Computed values

Q: What does r²SCAN give for the (10-11) surface of Fe3Al9Si (P63/mmc) (ending in Fe2Si over 2 Al)?
A: The vacuum work function is 4.32 eV.

Q: What does r²SCAN give for the (1 0 0) surface plane of Mo3Ir intermetallic (Pm-3n) (top layer Mo, then Mo2Ir)?
A: The vacuum work function is 4.11 eV.

Task: estimate the r²SCAN result for the (10-13) surface plane of indium tantalum sulfide InTaS2 (P-6m2) (top layer InS2, then Ta).
Answer: vacuum work function 4.99 eV

Task: estimate the r²SCAN result for the (1 1 1) surface plane of Sc6Rh7Al16 intermetallic (Fm-3m) (top layer 3 Sc, then 3 Al).
Answer: vacuum work function 3.47 eV

Q: What does r²SCAN give for the (010) surface of Pd9Te4 (P21/c) (ending in Pd over Pd, Pd and Pd)?
A: The vacuum work function is 4.90 eV.

Task: estimate the r²SCAN result for the (1 1 0) surface plane of L21 GaNi2Ti (top layer GaNi2Ti, then GaNi2Ti).
Answer: vacuum work function 4.35 eV

Q: What does r²SCAN give for the (0 0 1) surface plane of cobalt germanide CoGe2 (Cmce) (top layer 2 Ge, then Ge)?
A: The vacuum work function is 4.71 eV.

Q: What does r²SCAN+rVV10 give for the (0 1 0) surface plane of barium copper indium nitride Ba14Cu2In4N7 (P2/m) (top layer Ba5CuN2 (out of Ba7CuN2), then Ba9CuN6, Ba7CuN2, 2 In, Ba5CuIn4N4, 2 In, Ba7CuN2, Ba9CuN6, Ba7CuN2 and 2 In)?
A: The vacuum work function is 2.45 eV.

Q: What does r²SCAN give for the (0 0 1) surface plane of Ca5Ag4Zn intermetallic (P4/mmm) (top layer Ag, then Ca, Ag, Ca, Ag, Ca and Zn)?
A: The vacuum work function is 3.86 eV.

Task: estimate the r²SCAN result for the (0 0 1) surface plane of manganese cobalt aluminum boride Mn2CoAl2B2 (Cmmm) (top layer half a layer of Mn2Co, then Al2B2).
Answer: vacuum work function 4.07 eV

Task: estimate the r²SCAN result for the (1 1 0) surface plane of yttrium ruthenium rhodium boride YRu2RhB2 (Cmmm) (top layer YRu, then B).
Answer: vacuum work function 3.95 eV

Q: What does r²SCAN give for the (20-1) surface of Tc2P3 (C2/m) (ending in P over Tc)?
A: The vacuum work function is 5.54 eV.

Task: estimate the r²SCAN result for the (0 1 0) surface plane of OSi14Sr13 (C2/m) (top layer OSi14Sr13, then OSi14Sr13).
Answer: vacuum work function 3.30 eV

Task: estimate the r²SCAN result for the (0001) surface plane of Mg3In intermetallic (P63/mmc) (top layer Mg3In, then Mg3In).
Answer: vacuum work function 3.66 eV

Task: estimate the r²SCAN result for the (0001) surface plane of MoAl5 intermetallic (P321) (top layer MoAl2, then 3 Al, MoAl2, 3 Al, MoAl2, 3 Al, MoAl2, 3 Al, MoAl2, 3 Al and Al).
Answer: vacuum work function 4.22 eV

Task: estimate the r²SCAN result for the (1 0 0) surface plane of Heusler Cu2InSc (Fm-3m) (top layer half a layer of Cu, then ScIn).
Answer: vacuum work function 4.22 eV